First-principles data

- BaSr₃Cl₄Br₄ [No. 107]: r²SCAN mass density 3.695 g/cm3, mean distance to the closest neighbouring atom 3.119 Å, lattice parameter a 7.295 Å, c-axis lattice parameter 14.55 Å, average bond length from Sr to its 8 closest atoms 3.136 Å, average bond length from Ba to its 8 closest atoms 3.221 Å
- TiAl3-type TaPt₃: r²SCAN mass density 20.41 g/cm3, mean distance to the closest neighbouring atom 2.785 Å, lattice parameter a 3.939 Å, c-axis lattice parameter 8.037 Å, average Pt-site bond length (12 nearest neighbors) 2.804 Å
- zinc-blende InSb [F-43m], +1.2% uniaxial strain along [001]: r²SCAN mass density 5.551 g/cm3, mean distance to the closest neighbouring atom 2.843 Å, shortest In nearest-neighbour distance 2.843 Å, distance from indium to the furthest atom in its first coordination sphere 2.843 Å, average strain perpendicular to the loading direction -0.366 % [experiment: unstrained InSb (zincblende, F-43m): density 5.7751 g/cm³ (300 K)]
- PtSnSeS₂ [No. 12]: r²SCAN+rVV10 mass density 6.169 g/cm3, mean distance to the closest neighbouring atom 2.388 Å, lattice parameter a 15.10 Å, unit cell dimension b 3.640 Å, c-axis lattice parameter 9.597 Å, conventional unit cell angle β 111.1 deg